DFT results

| crystal | symmetry | system | theory | result |
|---|---|---|---|---|
| triclinic FeHf2ZrN5 | #1 | - | DFT-r2SCAN | total magnetic moment per atom 0.00 μ_B/atom |
| tetragonal BaCo2C2 | #127 | - | DFT-r2SCAN | E_f 0.19 eV/atom |
| GeIr2O6 | C2 | no spin | DFT-r2SCAN | E_f -0.99 eV/atom |
| monoclinic LiCuMgCrO4 | #10 | - | r²SCAN+U | largest atomic magnetic moment 2.45 μ_B; saturation magnetization 0.00 T; energy gain of the FM state over the most stable alternative spin configuration -28 meV per magnetic atom |
| TaNiB | Cmcm | - | DFT-r2SCAN | shear elastic modulus 165 GPa; Young's modulus 412 GPa |
| monoclinic LiCo2Rh | #6 | - | DFT-r2SCAN | theoretical density 7.95 g/cm3; energy relative to the most stable decomposition products 37 meV atom⁻¹; atomisation energy per atom 4.17 eV/atom; total density of states (TDOS) at E_F 0.65 per eV per atom |
| monoclinic Cs4Li2Cu5GaF24 | #10 | - | r²SCAN+U | average volume per atom 14.4 Å3/atom |
| Ag3ScO3 | P-1 | - | DFT-r2SCAN | average volume per atom 14.7 Å3/atom |
| orthorhombic SrAl2F8 | #65 | - | r²SCAN+rVV10 | average volume per atom 13.8 Å3/atom |
| Y2ZrGeTe6 | Pmn21 | - | r²SCAN+rVV10 | theoretical density 6.46 g/cm3; energy relative to the most stable decomposition products 108 meV atom⁻¹; atomisation energy per atom 4.45 eV/atom; total density of states (TDOS) at E_F 0.04 per eV per atom |
| Nb7C2 | Pmn21 | - | DFT-r2SCAN | E_f -0.36 eV/atom |
| rhombohedral Be6C2O3 | #167 | - | DFT-r2SCAN | total magnetic moment per atom 0.00 μ_B/atom |
| triclinic Rh3F4 | #2 | - | DFT-r2SCAN | average volume per atom 12.2 Å3/atom |
| monoclinic Cu3AlAs2 | #8 | no spin | r²SCAN+rVV10 | average volume per atom 16.6 Å3/atom |
| monoclinic CoWO3(SeO4) | #14 | - | r²SCAN+U+rVV10 | theoretical density 5.76 g/cm3; energy relative to the most stable decomposition products 27 meV atom⁻¹ |
| monoclinic Rh2WO7 | #14 | - | r²SCAN+rVV10 | theoretical density 7.77 g/cm3; energy relative to the most stable decomposition products 72 meV atom⁻¹; atomisation energy per atom 5.46 eV/atom; total density of states (TDOS) at E_F 0.22 per eV per atom |